Calculated properties

InGa₂BP₄ in R3m; hybrid DFT (HSE06); computed minimum direct band gap 0.942 eV
Zr₂Si (dizirconium silicide) in I4/mcm, [001] axis strained uniaxially by +0.75%; rMS-RPBEl; density of electronic states g(E) within roughly 0.2 eV on either side of the Fermi level 0.543 states/eV per atom; E_strain 0.728 meV atom⁻¹; uniaxial stress (tension positive) 1.522 GPa
copper chromium aluminum selenide CuCr₄AlSe₈ in F4̄3m, [110] axis strained uniaxially by +1%; DFT (PBEsol); mass per unit volume 5.524 g cm⁻³; average nearest-neighbor distance ⟨dNN⟩ 2.424 Å; shortest Al–neighbor distance in the first coordination shell 2.414 Å; d_max from Al to its first coordination shell 2.420 Å; mean transverse normal strain -0.317 %
potassium thallium scandium chloride K₂TlScCl₆ in P4/mmm; DFT (PBEsol); volume 32 Å³/atom
C₃I₃P₃ in R3̄c, P = 3 GPa; DD-r2SCANH; computed minimum direct band gap 1.996 eV
HgMnF6 in C2/m; hybrid DFT (HSE06); max. atomic spin moment ms 2.893 μ_B
aluminum gallium nitride AlGaN₂ in P3m1, P3m1 site ordering, fraction of unlike pairs = 38%; DFT (r2SCAN); total energy with respect to the P3m1 configuration with 25% unlike-atom pairs 0.317 meV atom⁻¹
NbS in P-6m2; hybrid DFT (HSE06); computed band gap Eg 0.0 eV
Mg2GeO4 in Fd-3m; DFT (r2SCAN); effective mass of electrons 0.35 mₑ
WO2 in I41/amd; DFT (PBEsol); mass per unit volume 11.16 g cm⁻³; average nearest-neighbor distance ⟨dNN⟩ 1.983 Å; lattice parameter a 3.964 Å; c-axis lattice parameter 8.177 Å; ⟨dNN⟩ (W site, 4-fold coordination) 1.983 Å [expt.: WO2 (monoclinic, P21/c): density 10.82 g/cm³ (X-ray density)]
titanium tantalum tin selenide TiTa₂SnSe₈ in P2/m; r2SCAN+rVV10; formation energy from the elements -0.9 eV/atom
Sr2RhAl in R3m; MS2; density of electronic states g(E) within roughly 0.2 eV on either side of the Fermi level 0.685 states/eV per atom; Fermi-surface average of vF 4.009 10⁵ m/s